First-principles data

Calculations on Mg/Ta co-substituted wurtzite GaN with cation-site fractions of 25% Mg and 12.5% Ta (stress-free, one Ga30Mg12Ta6N48 SQS, homogeneous ferroelectric reversal along the path through the layered-hexagonal nonpolar reference) with DFT-LDA (remark: the same calculation in r2SCAN+rVV10 missed its lab check; real films switch at far lower fields) yield a forward intrinsic coercive field (maximum-slope estimate from the switching path) of 20.8 MV/cm and an Ec,int from the path's maximum slope, backward direction of 20.0 MV/cm.

Calculations on the band of the symmetric N-H stretch of weakly hydrogen-bonded NH2 bonded to Si (the lower in wavenumber of 2 such; 4 modes per cell) on α-cristobalite SiO2(101) at a coverage of 4.9 NH2 nm⁻² (cell area 1.6 nm²) with GGA-PBEsol (remark: one of several forms of this termination) yield an average interatomic distance in the bonds that stretch of 1.033 Å.

Calculations on inward O diffusion at Rh(100) (10.4 oxygen adatoms per square nanometer (6 per cell), all left on the surface but the most weakly bound, which moves from its best buried site no deeper than 2.15 Å to its best site 2.15 to 4.3 Å deep) with r2SCAN+rVV10 on rescaled rev-vdW-DF2 geometries (remark: not checked against measurements; the layer reconstructs the surface, and other reconstructions may be lower) yield an overall barrier height excluding zero-point energy of 2.56 eV.

Calculations on a Si-site vacancy paired with a C-site vacancy (V_Si–V_C) in 4H-SiC (4H polytype, charge -1, spin 1/2, on the quasi-cubic site of C and the quasi-cubic site of Si, about Cs symmetry, nucleus: Si with 4 C at 1.82 to 1.90 Å, 1.82 Å from the atom with the most spin, mean of 2 alike) with HSE (remark: the isotropic part lacks core polarization) yield an isotropic hyperfine constant a(²⁹Si) of 31.3 MHz and an anisotropic ²⁹Si hyperfine constant b (A∥ = a + 2b) of 0.77 MHz.

With ωB97X-D3(BJ), we obtain for gaseous Cu(C2H4)⁻ (singlet, in loosely held pieces, anion of: (ethylene)copper) a charge on the Cu atom from Hirshfeld population analysis (HPA) of -0.89 e.

Calculations on an O atom (bonded to 4 In; 3.81 Å from the defect) at an O vacancy holding one H (charge +1; as H on metal; the missing O was bonded to 3 In and 1 Ga; nearest metals Ga at 2.0 Å, In at 2.3 Å, In at 2.4 Å, In at 2.5 Å and In at 2.9 Å) in amorphous InGaZnO_x (In/Ga/Zn molar ratio 3/1/1) with r²SCAN (remark: not checked against measurements; a learned potential made the glass; without the cell's charged background, about 0.2 eV higher per unit of positive charge; with the core hole its sign may differ) yield an initial-state O 1s core-level shift (CLS) from the mean O binding energy in the defect-free film of 0.17 eV and a defect-induced initial-state shift in the O 1s binding energy of the same atom of 0.14 eV.

Calculations on Ir(acac)3 adsorbed on Ir(111) precovered with 15.5 Si per nm² (1.61 nm² cell, acac: acetylacetonate) with rev-vdW-DF2 yield a longest intra-adsorbate C-C bond length of 1.50 Å, a longest Ir-O bond length in the adsorbate of 2.01 Å and a longest C-O bond length in the adsorbate of 1.29 Å.

Calculations on the gas-phase dissociative ionization e⁻ + Hf(NMe2)3 → Hf(NMe2)2⁺ + NMe2 + 2 e⁻ with B2GP-PLYP-D3(BJ)//ωB97X-D3(BJ) (remark: not checked against measurements) yield a thermodynamic threshold (T = 0 K) of 9.51 eV.

Calculations on gaseous AsI3 (name: arsenic triiodide) with r2SCAN-D4//ωB97X-D3(BJ) (remark: this method's mean absolute error is over its lab check's limit) yield a first vertical ionization energy of 8.82 eV.

Calculations on an intermediate of the gas-phase oxidative addition MoCp(CO)(NO) + H2 → MoH2Cp(CO)(NO) (singlet, both breaking and forming bonds present) with ωB97M-V//ωB97X-D3(BJ) (ωB97X-V for some structures) (remark: not checked against measurements) yield a relative enthalpy ΔH at 298 K (isolated reactants taken as zero) of -113.7 kJ/mol.

With r²SCAN, we obtain for Ta-for-Si substitution in the TaN(001)/a-SiO2/TaN(001) stack (excess O: 4.0 nm⁻²) (z = 2.2 Å from the electrode's outer plane, interface 1, 4 O coordination, 8.0×10¹³ cm⁻²) (remark: one site in one model; the defect moves or rebonds away from this site; includes another atom's leaving its site) a defect-induced gain in Bader electrons of the electrode of 0.53, a distance from the Ta atom to its nearest bonded neighbour, O of 1.86 Å and a Bader charge of the Ta atom of 2.97 e.

Calculations on oxygen interstitial (O_i) in a-In-Ga-Zn-O with In:Ga:Zn = 1:1:4 (averaged over sites, EF = CBM, ½O2 reference) with DD-PBE0 (remark: a learned potential made the glass; not checked against measurements, and a related check on crystals missed) yield a charged-state formation energy (q = 0) of 0.92 eV and a charged-state formation energy (q = -2) of -1.93 eV.

With r2SCAN with spin–orbit coupling + Boltzmann transport with a constant mean free path, we obtain for Hf3Au2Al [Fd-3m, No. 227] (crystal structure from r2SCAN) (remark: not checked against measurements) a transverse Lorentz-force magnetoresistance Δρ/ρ (mean over three axes, B × MFP = 100 T nm) of 5.7 %, a transverse Lorentz-force magnetoresistance Δρ/ρ (mean over three axes, B × MFP = 1000 T nm) of 130 %, an orbital Δρ∥/ρ0 averaged over three axes at Bℓ = 100 T·nm of 2.5 % and an orbital Δρ∥/ρ0 averaged over three axes at Bℓ = 1000 T·nm of 25 %.

With r2SCAN on r2SCAN+rVV10 geometries, we obtain for a surface Mo atom (bonded to 2 O and 10 Mo, and to N of the adsorbate; 1.0 Å below the adsorbate-free surface's top heavy atom) beside reacted HfCp(NMe2)3 (split into C9H17HfN2 (on Mo and O) and C2H6N (on Mo)) on O-covered Mo(110) (0.50 ML, threefold sites, 2×1) (adsorbate coverage of 0.89 per nm²) (remark: other products may be lower) a Bader charge on Mo in the ground state of 0.81 e and a net Bader charge of the core-ionized molybdenum atom, core-hole charge included of 0.35 e.

With r2SCAN ΔSCF on r2SCAN+rVV10 geometries, we obtain for a C atom (bonded to 3 H and F) of intact adsorbed CH3F on clean (0001) surface of ruthenium (adsorbate coverage of 0.99 per nm²) (remark: not checked against measurements) a ΔBE(C 1s) vs. C bonded to 3 H and F in CH3F(g) (adsorbate-free surface work function added) of -1.77 eV, an initial-state part of the C 1s shift (relative to C bonded to 3 H and F in gaseous CH3F, after adding the adsorbate-free surface's work function) of 1.08 eV and a final-state (screening) part of the C 1s shift (relative to C bonded to 3 H and F in gaseous CH3F, after adding the adsorbate-free surface's work function) of -2.85 eV.

Calculations on an O atom (bonded to 4 Zn; 2.74 Å from the defect) at interstitial H (charge -1; as H on metal; nearest metals Zn at 1.7 Å, Zn at 1.7 Å, In at 2.6 Å, Zn at 2.8 Å and Zn at 3.0 Å) in a-InZnO (In:Zn = 1:3) with LAK on r2SCAN geometries (remark: such values missed their lab check; a learned potential made the glass; usually not the lowest form at this charge; includes a lasting rearrangement of the glass) yield a C_Q (e²qQ/h) of ¹⁷O of -2.13 MHz.

Calculations on dissociative ionization of gaseous RhBr(CO)2 to RhBr(CO)⁺ + CO + 2e⁻ by electron impact with B2GP-PLYP-D3(BJ)//ωB97X-D3(BJ) (remark: not checked against measurements) yield a thermodynamic threshold (T = 0 K) of 11.14 eV.

With a collision-limit estimate on ωB97M(2)//PBE0-D3(BJ), we obtain for the gas-phase reaction TaF5(SMe2) → TaF5 + Me2S (remark: not checked against measurements) an upper limit of log10 k∞ (k∞ in s⁻¹) at 200 °C of 6.8, an upper limit of log10 k∞ (k∞ in s⁻¹) at 300 °C of 8.7 and an upper limit of log10 k∞ (k∞ in s⁻¹) at 400 °C of 10.1.

With r2SCAN+rVV10, we obtain for an M-phase (P21/c) Hf0.5Zr0.5O2 (-101) film with 10 layers of metal ions and vacuum on both sides (alternately stacked hafnium and zirconium planes, uncoated) (remark: the same calculation in HSE06 missed its lab check; the k-mesh can miss a band edge) an ionization energy from the bulk VBM averaged over both surfaces of 6.89 eV.

With harmonic transition-state theory on RPBE//rev-vdW-DF2, we obtain for the reaction Ti(N(CH3)2)2Cl2* + H* → Ti(N(CH3)2)2Cl* + HCl* on Al-terminated Al3Ti(110) a log10 of the forward rate constant in site⁻¹ s⁻¹ at 200 °C and unit coverages of -3.2, a log10 of the forward rate constant in site⁻¹ s⁻¹ at 300 °C and unit coverages of -0.2, a log10 of the forward rate constant in site⁻¹ s⁻¹ at 400 °C and unit coverages of 1.8 and a common logarithm of the rate constant of the back reaction in s⁻¹ per site, at 300 °C and unit coverages of 4.4.

Calculations on *AlH2(CH2CHCH2) → *AlH(CH2CHCH2) + *H on the Al/Rh-terminated RhAl(110) facet with harmonic transition-state theory on rev-vdW-DF2 (remark: this method missed its lab check on barriers) yield a log₁₀ of the forward rate constant kf (s⁻¹) at 200 °C of 12.9, a log₁₀ of the forward rate constant kf (s⁻¹) at 300 °C of 12.9, a log₁₀ of the forward rate constant kf (s⁻¹) at 400 °C of 12.9, a common logarithm of the rate constant of the back reaction in s⁻¹ per site, at 300 °C and unit coverages of 11.9 and a log10 of the fraction of gas-phase collisions with the surface that lead to reaction at 300 °C of 0.0.

With binary-encounter-Bethe (BEB) theory on Hartree-Fock orbitals with an ωB97M-V threshold, we obtain for gaseous CF2BrCF2Br (name: 1,2-dibromotetrafluoroethane) (remark: not checked against measurements) a Maxwell-averaged electron ionisation rate coefficient ⟨σv⟩ at Te = 2 eV of 1.6e-16 m³/s, a Maxwell-averaged electron ionisation rate coefficient ⟨σv⟩ at Te = 3 eV of 1.6e-15 m³/s, a Maxwell-averaged electron ionisation rate coefficient ⟨σv⟩ at Te = 5 eV of 1.2e-14 m³/s and a Maxwell-averaged electron ionisation rate coefficient ⟨σv⟩ at Te = 10 eV of 7.4e-14 m³/s.

Calculations on L10 PdZn [P4/mmm] with rev-vdW-DF2 (remark: not checked against measurements; counts from a falsely ferromagnetic state of an element) yield a heat of formation at 298 K from harmonic phonons of -0.565 eV/atom.

With r²SCAN, we obtain for Sb substitutional for Si at the C11b MoSi2 (211) twin boundary (on a Si site at a distance of 3.4 Å from the grain boundary plane, 1 solute atom per 0.85 nm² of boundary) (remark: not checked against measurements) a segregation energy from substitutional solution in the MoSi2 bulk (negative when the solute is bound) of 0.11 eV.

Calculations on the gas-phase reaction AlCl2(NEt2) → AlCl2 + NEt2 with a collision-limit estimate on r2SCAN-D4//PBE0-D3(BJ) (remark: not checked against measurements) yield an upper limit of log10 k∞ (k∞ in s⁻¹) at 200 °C of -19.3, an upper limit of log10 k∞ (k∞ in s⁻¹) at 300 °C of -12.5 and an upper limit of log10 k∞ (k∞ in s⁻¹) at 400 °C of -7.7.

Calculations on polar orthorhombic (Pca21) Hf0.5Zr0.5O2 with Y on 12.5% of the cation sites, Ge on 6.25% of the cation sites and compensating vacancies on 3.12% of the O sites (stress-free, one quasi-random Hf13Zr13Y4Ge2O62 cell, single domain, axis 1 the long one and 3 along the polarization as counted from fluorite) with HSE (remark: not checked against measurements) yield a piezoelectric modulus e31 of -1.13 C/m², a piezoelectric modulus e32 of -0.94 C/m², a piezoelectric modulus e15 of 0.00 C/m² and a piezoelectric modulus e24 of 0.64 C/m².

Calculations on a surface Ta atom (bonded to 5 N, and to C of the adsorbate; 0.6 Å below the adsorbate-free surface's top heavy atom; one of 2 alike) beside intact adsorbed hexafluoroacetylacetone (enol) on distorted form of the adsorbate-free c-TaN(100) surface (adsorbate coverage of 0.65 per nm²) with r2SCAN on r2SCAN+rVV10 geometries (remark: the thin slab distorts; the surface is metastable, as it has a lower form) yield a Bader charge on Ta in the ground state of 1.91 e, a net Bader charge of the core-ionized tantalum atom, core-hole charge included of 1.40 e and a max–min spread in initial-state Ta 4f7/2 chemical shifts among like atoms of 0.09 eV.

With r2SCAN+rVV10, we obtain for the removal of one surface atom as SiF(g) on initially bare Si0.5Ge0.5(100), with buckled dimers (p(2×2)), after adsorbing 1.6 F per nm² (1.23 nm² cell) (remark: not checked against measurements; an upper bound; one random arrangement of the alloy) an energy required for removal at the least strongly held site found, any ligands being taken from the surface of 4.97 eV.

Calculations on one impact of a neutral 15 eV He atom on bare W(100) slab (incident along the normal, on a line that passes 1.45 Å from W at the top and 1.35 Å from W 1.5 Å below the top, slab at 0 K) with RPBE molecular dynamics (remark: not checked against measurements; the slab relaxed to another structure in this functional; one trajectory, not a mean) yield a relaxed depth of the He that stays (below the host's highest atom, negative above it) of 2.0 Å, a distance from the He that stays to the nearest W atom (after relaxing) of 1.73 Å, a number of the slab's bonds left broken (between the atoms that remain, after relaxing) of 1 and a number of new bonds in the slab (between the atoms that remain, after relaxing) of 0.00.

Calculations on N on O's site in amorphous In-Zn oxide (In:Zn = 5:1) (at an O site originally bonded to Zn at 1.86 Å, Zn at 1.98 Å, In at 2.04 Å) with HSE (remark: a learned potential made the glass; not checked against measurements, and a related check on crystals missed; one site in one model) yield a transition level ε(+/-) measured from the VBM of 1.92 eV.

Calculations on the reaction cyclo[CH2CHCHCHCHCH]* → C6H6* + H* on Cu(111) with rev-vdW-DF2 (remark: this method missed its lab check) yield an ETS − EIS, with the adsorbed reactant as initial state of 0.60 eV.

With harmonic transition-state theory on RPBE//rev-vdW-DF2, we obtain for the reaction Si2H6* → 2 SiH3* on Si-terminated CoSi2(111) precovered with 16.1 Si per nm² (surface cell area 1.12 nm²) (remark: the reactant is unbound in this method, so this means little) a log₁₀ of the forward rate constant kf (s⁻¹) at 200 °C of -1.1, a log₁₀ of the forward rate constant kf (s⁻¹) at 300 °C of 1.2 and a log₁₀ of the forward rate constant kf (s⁻¹) at 400 °C of 2.8.